First-principles data

Calculations on Ca5Au6 (space group Immm) with r2SCAN yield a ρλ figure of merit along the worst transport axis of 18.8 ×10⁻¹⁶ Ω m².
With r2SCAN, we obtain for Zr4AlC2Bi (space group P-6m2) a Vzz at the Bi nucleus of -55.6 ×10²¹ V/m², an EFG asymmetry parameter η at the Bi site of 0.00, a magnitude of CQ(Bi) of 568 MHz and a max. NQR freq. (Bi) of 94.6 MHz.
With r2SCAN, we obtain for PdAu6Ga (space group I4/mmm) a total DOS at the Fermi energy calculated with SOC of 0.29 per eV per atom.
With r2SCAN, we obtain for Li2AgRhBr6 (space group R3) an E_above_hull of 40 meV atom⁻¹, a cohesive energy of 2.93 eV/atom and a density of 4.89 g/cc.
Calculations on NiAsO4 (space group I4_1md) with r2SCAN+U yield a hydrostatic pressure coefficient of the energy gap of -44.6 meV/GPa, a theoretical dE_g/d ln V of 7.91 eV, a theoretical slope of the minimum direct gap vs. ln(V/V0) of 7.70 eV, a logarithmic volume derivative of the magnetic moment of 0.40 and a bulk modulus under hydrostatic loading of 177 GPa.
Calculations on 193Ir Mössbauer spectroscopy of WCr4Ir (space group F-43m) with r2SCAN yield an Ir Mössbauer isomer shift with respect to iridium metal of 0.64 mm/s and a ΔEQ(Ir) of 0.00 mm/s.
Calculations on La5Mg8Sn8 (space group C2/m) with r2SCAN yield a D(EF) of 0.32 per eV per atom.
With r2SCAN+U, we obtain for LuVO3 (space group Pnma) an electron m* (∥ b) of 2.6 m_e, an electron effective mass along the a axis of 5.7 m_e and an effective electron mass in the c direction of 6.6 m_e.